Computed values

compound; space group; method; result
triclinic CsSb2Cl7; P-1, No. 2; r²SCAN+rVV10; "electric field gradient V_zz at Cs -1.84 ×10²¹ V/m²; η_Q(Cs) 0.79; Cs quadrupolar coupling constant C_Q (absolute value) 0.153 MHz; highest pure quadrupole resonance frequency of cesium 0.031 MHz"
orthorhombic RbPaF6; Cmme, No. 67; r²SCAN+rVV10; "electric field gradient V_zz at Rb -1.31 ×10²¹ V/m²; η_Q(Rb) 0.53; Rb quadrupolar coupling constant C_Q (absolute value) 4.22 MHz; highest pure quadrupole resonance frequency of rubidium 2.20 MHz; electric field gradient V_zz at Pa -34.4 ×10²¹ V/m²; η_Q(Pa) 0.51"
Ba2ZnP2; Cmc21; r²SCAN+rVV10; "electric field gradient V_zz at Zn 12.1 ×10²¹ V/m²; η_Q(Zn) 0.08; Zn quadrupolar coupling constant C_Q (absolute value) 35.6 MHz; highest pure quadrupole resonance frequency of zinc 10.7 MHz"
tetragonal Rh2HfIn; I4/mmm, No. 139; r2SCAN; "electric field gradient V_zz at Rh 0.35 ×10²¹ V/m²; η_Q(Rh) 0.00; electric field gradient V_zz at Hf -2.70 ×10²¹ V/m²; η_Q(Hf) 0.00; Hf quadrupolar coupling constant C_Q (absolute value) 220 MHz; highest pure quadrupole resonance frequency of hafnium 47.2 MHz"
rhombohedral YScMg2Pd4; R-3m, No. 166; r2SCAN; "electric field gradient V_zz at Mg 0.33 ×10²¹ V/m²; η_Q(Mg) 0.00; Mg quadrupolar coupling constant C_Q (absolute value) 1.59 MHz; highest pure quadrupole resonance frequency of magnesium 0.478 MHz"
PdCuAg2; Pmma; r2SCAN; "electric field gradient V_zz at Pd 2.48 ×10²¹ V/m²; η_Q(Pd) 0.46; Pd quadrupolar coupling constant C_Q (absolute value) 39.6 MHz; highest pure quadrupole resonance frequency of palladium 11.4 MHz; electric field gradient V_zz at Cu -1.10 ×10²¹ V/m²; η_Q(Cu) 0.97"
Na3CrSiO4(CO3); P21/m; r²SCAN+U; "electric field gradient V_zz at Cr -2.66 ×10²¹ V/m²; η_Q(Cr) 0.85; Cr quadrupolar coupling constant C_Q (absolute value) 9.66 MHz; highest pure quadrupole resonance frequency of chromium 5.38 MHz; electric field gradient V_zz at Si 0.35 ×10²¹ V/m²; η_Q(Si) 0.86"
triclinic K2GeSe3; P-1, No. 2; r²SCAN+rVV10; "electric field gradient V_zz at Ge -7.62 ×10²¹ V/m²; η_Q(Ge) 0.93; Ge quadrupolar coupling constant C_Q (absolute value) 36.1 MHz; highest pure quadrupole resonance frequency of germanium 5.57 MHz"
hexagonal Y3Cu2In3; P-62m, No. 189; r2SCAN; "electric field gradient V_zz at In -9.83 ×10²¹ V/m²; η_Q(In) 0.09; In quadrupolar coupling constant C_Q (absolute value) 183 MHz; highest pure quadrupole resonance frequency of indium 30.6 MHz"
tetragonal BaLaMgRuO6; I-4, No. 82; r2SCAN; "electric field gradient V_zz at Ru -0.53 ×10²¹ V/m²; η_Q(Ru) 0.06; Ru quadrupolar coupling constant C_Q (absolute value) 5.92 MHz; highest pure quadrupole resonance frequency of ruthenium 1.77 MHz"
monoclinic RbTlCuBr4; P21, No. 4; r²SCAN+U+rVV10; "electric field gradient V_zz at Rb -2.44 ×10²¹ V/m²; η_Q(Rb) 0.88; Rb quadrupolar coupling constant C_Q (absolute value) 7.87 MHz; highest pure quadrupole resonance frequency of rubidium 4.41 MHz; electric field gradient V_zz at Tl -4.33 ×10²¹ V/m²; η_Q(Tl) 0.44"
orthorhombic PuPO; Cmcm, No. 63; r2SCAN; "electric field gradient V_zz at P 9.23 ×10²¹ V/m²; η_Q(P) 0.25; electric field gradient V_zz at O 0.44 ×10²¹ V/m²; η_Q(O) 0.25; O quadrupolar coupling constant C_Q (absolute value) 0.270 MHz; highest pure quadrupole resonance frequency of oxygen 0.080 MHz"
monoclinic Hf2Rh3Al9; C2/c, No. 15; r2SCAN; "electric field gradient V_zz at Hf -6.17 ×10²¹ V/m²; η_Q(Hf) 0.31; Hf quadrupolar coupling constant C_Q (absolute value) 503 MHz; highest pure quadrupole resonance frequency of hafnium 107 MHz"
SrMnAsF; P4/nmm; r2SCAN; "electric field gradient V_zz at Sr 1.29 ×10²¹ V/m²; η_Q(Sr) 0.00; Sr quadrupolar coupling constant C_Q (absolute value) 9.52 MHz; highest pure quadrupole resonance frequency of strontium 1.59 MHz; electric field gradient V_zz at Mn 1.90 ×10²¹ V/m²; η_Q(Mn) 0.00"
rhombohedral SrAgTeI; R-3m, No. 166; r²SCAN+rVV10; "electric field gradient V_zz at Te -0.198 ×10²¹ V/m²; η_Q(Te) 0.00; electric field gradient V_zz at I -0.98 ×10²¹ V/m²; η_Q(I) 0.00; I quadrupolar coupling constant C_Q (absolute value) 16.3 MHz; highest pure quadrupole resonance frequency of iodine 4.89 MHz"
orthorhombic YSc2In; Immm, No. 71; r2SCAN; "electric field gradient V_zz at Y -3.63 ×10²¹ V/m²; η_Q(Y) 0.78; electric field gradient V_zz at Sc 2.13 ×10²¹ V/m²; η_Q(Sc) 0.41; Sc quadrupolar coupling constant C_Q (absolute value) 11.3 MHz; highest pure quadrupole resonance frequency of scandium 2.39 MHz"
rhombohedral Ba2SrReO6; R-3, No. 148; r2SCAN; "electric field gradient V_zz at Ba 2.86 ×10²¹ V/m²; η_Q(Ba) 0.09; Ba quadrupolar coupling constant C_Q (absolute value) 16.3 MHz; highest pure quadrupole resonance frequency of barium 8.16 MHz; electric field gradient V_zz at Sr 2.66 ×10²¹ V/m²; η_Q(Sr) 0.03"
triclinic C26H32N4NiO4P2S4; P-1, No. 2; r²SCAN+rVV10; "electric field gradient V_zz at Ni -5.45 ×10²¹ V/m²; η_Q(Ni) 0.37; Ni quadrupolar coupling constant C_Q (absolute value) 21.4 MHz; highest pure quadrupole resonance frequency of nickel 10.9 MHz; electric field gradient V_zz at P 4.95 ×10²¹ V/m²; η_Q(P) 0.48"
Hf2GaGe; P21/m; r2SCAN; "electric field gradient V_zz at Ga -4.88 ×10²¹ V/m²; η_Q(Ga) 0.22; Ga quadrupolar coupling constant C_Q (absolute value) 20.2 MHz; highest pure quadrupole resonance frequency of gallium 10.2 MHz; electric field gradient V_zz at Ge -3.96 ×10²¹ V/m²; η_Q(Ge) 0.55"
tetragonal SrCoRuAs2; I-4m2, No. 119; r2SCAN; "electric field gradient V_zz at Sr -3.37 ×10²¹ V/m²; η_Q(Sr) 0.00; Sr quadrupolar coupling constant C_Q (absolute value) 24.9 MHz; highest pure quadrupole resonance frequency of strontium 4.15 MHz; electric field gradient V_zz at Co -1.10 ×10²¹ V/m²; η_Q(Co) 0.00"
CaPd2InGa; P4/nmm; r2SCAN; "electric field gradient V_zz at Ca 0.84 ×10²¹ V/m²; η_Q(Ca) 0.00; Ca quadrupolar coupling constant C_Q (absolute value) 0.826 MHz; highest pure quadrupole resonance frequency of calcium 0.177 MHz; electric field gradient V_zz at In -3.81 ×10²¹ V/m²; η_Q(In) 0.00"
orthorhombic RbLiPu2S4; Cmcm, No. 63; r2SCAN; "electric field gradient V_zz at Rb -1.84 ×10²¹ V/m²; η_Q(Rb) 0.20; Rb quadrupolar coupling constant C_Q (absolute value) 5.94 MHz; highest pure quadrupole resonance frequency of rubidium 2.99 MHz; electric field gradient V_zz at Li -0.064 ×10²¹ V/m²; η_Q(Li) 0.12"
Ru2Sn13; P-1; r2SCAN; "electric field gradient V_zz at Ru 2.43 ×10²¹ V/m²; η_Q(Ru) 0.48; Ru quadrupolar coupling constant C_Q (absolute value) 27.0 MHz; highest pure quadrupole resonance frequency of ruthenium 7.77 MHz"
rhombohedral Ba2La2NiTe2O12; R-3, No. 148; r²SCAN+U; "electric field gradient V_zz at Ba 7.16 ×10²¹ V/m²; η_Q(Ba) 0.00; Ba quadrupolar coupling constant C_Q (absolute value) 40.9 MHz; highest pure quadrupole resonance frequency of barium 20.4 MHz; electric field gradient V_zz at La -4.44 ×10²¹ V/m²; η_Q(La) 0.00"